DFT results

| compound | system | theory | IP [eV] |
|---|---|---|---|
| MoS2 | sheet | DFT-LDA | 6.2 |
| AlFeP2S6 | 2D slab | DFT (PBEsol) | 4.4 |